First-principles data

crystal, space group, case, functional, remark, result
BeZn3Te4, P-43m, -3% biaxial strain in the (001) plane, MACE-MPA-0 (machine-learned potential), -, "energy relative to the unstrained cell 10.47 meV/atom; mean in-plane stress, positive in tension -2.044 GPa"
Tl2CdZnF6, P4/mmm, +2.4% biaxial strain in the (001) plane, r²SCAN, -, "energy relative to the unstrained cell 7.187 meV/atom; mean in-plane stress, positive in tension 2.932 GPa"
Ga4NP2As, Cm, "+2.4% biaxial strain in the (001) plane, other dimensions held", SevenNet-0 (machine-learned potential), -, "energy relative to the unstrained cell 10.01 meV/atom; mean in-plane stress, positive in tension 3.309 GPa"
In5Ga2Sb3As4, R3m, -1.2% uniaxial strain along [0001], r²SCAN+D3(BJ), -, "energy relative to the unstrained cell 1.242 meV/atom; uniaxial stress, positive in tension -1.135 GPa"
Sr4CdHgAs4, Cm, -1% biaxial strain in the (001) plane, r²SCAN, -, "energy relative to the unstrained cell 1.631 meV/atom; mean in-plane stress, positive in tension -0.911 GPa"
2H-CuAlO2, P63/mmc, -2% biaxial strain in the (11-20) plane, r²SCAN, -, "energy relative to the unstrained cell 13.66 meV/atom; mean in-plane stress, positive in tension -11.06 GPa"
MgCdSSe, P3m1, -0.5% biaxial strain in the (0001) plane, r²SCAN, -, "energy relative to the unstrained cell 0.437 meV/atom; mean in-plane stress, positive in tension -0.456 GPa"
epsilon-Au3In, -, -1.5% biaxial strain in the (001) plane, MACE-MPA-0 (machine-learned potential), -, "energy relative to the unstrained cell 1.914 meV/atom; mean in-plane stress, positive in tension -1.085 GPa"
orthorhombic potassium metaniobate, -, +1.6% biaxial strain in the (010) plane, MS-B86bl, -, "energy relative to the unstrained cell 5.201 meV/atom; mean in-plane stress, positive in tension 4.022 GPa"
CrB-type YSi, Cmcm, "+3% biaxial strain in the (100) plane, other dimensions held", MACE-MPA-0 (machine-learned potential), -, "energy relative to the unstrained cell 21.28 meV/atom; mean in-plane stress, positive in tension 4.990 GPa"
SrSnO3 (strontium tin oxide), Imma, +0.75% shear strain between [010] and [100], PET-MAD-S 1.6 (machine-learned potential), -, energy relative to the unstrained cell 0.051 meV/atom; shear stress 0.236 GPa
Li4RaSb2, R-3m, "+1% biaxial strain in the (0001) plane, other dimensions held", r²SCAN, -, "energy relative to the unstrained cell 1.263 meV/atom; mean in-plane stress, positive in tension 0.770 GPa"
Y2FeZnC, P4/mmm, "+3.6% uniaxial strain along [110], other dimensions held", PET-OMat-S (machine-learned potential), -, "energy relative to the unstrained cell 10.23 meV/atom; uniaxial stress, positive in tension 4.882 GPa"
YSc2In2N5, R-3m, -0.75% biaxial strain in the (0001) plane, r²SCAN, -, "energy relative to the unstrained cell 2.125 meV/atom; mean in-plane stress, positive in tension -3.336 GPa"
KNa4CuO2Se, P4/mmm, +1.5% uniaxial strain along [001], r²SCAN, -, "energy relative to the unstrained cell 1.192 meV/atom; uniaxial stress, positive in tension 1.201 GPa"
Rh5Ni, P4/mmm, +2% uniaxial strain along [001], MACE-MPA-0 (machine-learned potential), -, "energy relative to the unstrained cell 3.989 meV/atom; uniaxial stress, positive in tension 4.682 GPa"
BeMg2Zn2Te5, R3m, +2.4% uniaxial strain along [1-100], GGA-PBEsol, -, "energy relative to the unstrained cell 2.674 meV/atom; uniaxial stress, positive in tension 1.248 GPa"
GaAl2N3, I-4m2, -3% uniaxial strain along [001], PET-OMat-S+D3(BJ) (machine-learned potential), -, "energy relative to the unstrained cell 5.422 meV/atom; uniaxial stress, positive in tension -4.997 GPa"
AuAlS2, P2/c, +0.75% uniaxial strain along [001], GGA-PBEsol, -, "energy relative to the unstrained cell 0.362 meV/atom; uniaxial stress, positive in tension 0.834 GPa"
ordered InSe0.25S0.75, Cm, +1% biaxial strain in the (100) plane, PET-OMAD-S+D3(BJ) (machine-learned potential), -, "energy relative to the unstrained cell 1.442 meV/atom; mean in-plane stress, positive in tension 0.890 GPa"
ordered PbSe0.5Te0.5, P4/nmm, +2.4% biaxial strain in the (001) plane, HSE, doubtful, energy relative to the unstrained cell 13.35 meV/atom
Ag2CdGeSeTe3, Cm, -1% uniaxial strain along [100], MACE-MPA-0 (machine-learned potential), -, "energy relative to the unstrained cell 0.306 meV/atom; uniaxial stress, positive in tension -0.308 GPa"
B4 magnesium selenide, -, -1.5% biaxial strain in the (10-10) plane, GGA-PBEsol, -, "energy relative to the unstrained cell 2.239 meV/atom; mean in-plane stress, positive in tension -0.909 GPa"
Li3BrICl, Cc, +0.75% biaxial strain in the (100) plane, PET-OMAD-S (machine-learned potential), -, "energy relative to the unstrained cell 0.318 meV/atom; mean in-plane stress, positive in tension 0.261 GPa"
SrTe (strontium monotelluride), P6_3/mmc, "+2.4% uniaxial strain along [11-20], other dimensions held", GGA-PBEsol, -, "energy relative to the unstrained cell 3.438 meV/atom; uniaxial stress, positive in tension 1.266 GPa"
CsZn4P3, P4/mmm, +2.4% uniaxial strain along [001], PBEsol+D3(BJ), -, "energy relative to the unstrained cell 2.023 meV/atom; uniaxial stress, positive in tension 1.395 GPa"
WInO4, P21/c, -2.4% uniaxial strain along [100], SevenNet-0 (machine-learned potential), -, "energy relative to the unstrained cell 1.464 meV/atom; uniaxial stress, positive in tension -1.490 GPa"
ordered BaSe0.25Te0.75, Pmmm, -2.4% biaxial strain in the (001) plane, r²SCAN, -, "energy relative to the unstrained cell 9.981 meV/atom; mean in-plane stress, positive in tension -1.627 GPa"
TiV2MoO6, R3, +1.2% biaxial strain in the (11-20) plane, PET-OMat-S (machine-learned potential), -, "energy relative to the unstrained cell 1.597 meV/atom; mean in-plane stress, positive in tension 2.094 GPa"
KTlS3, Cmc2_1, +3.38% shear strain between [001] and [010], PET-OMat-S (machine-learned potential), -, energy relative to the unstrained cell 0.704 meV/atom; shear stress 0.233 GPa
cinnabar mercury(II) telluride, -, +1.2% shear strain between [11-20] and [0001], r²SCAN+D4, -, energy relative to the unstrained cell 0.243 meV/atom; shear stress 0.206 GPa
antiperovskite Sr3SnO, -, "+1.6% uniaxial strain along [001], other dimensions held", r²SCAN, -, "energy relative to the unstrained cell 2.030 meV/atom; uniaxial stress, positive in tension 1.450 GPa"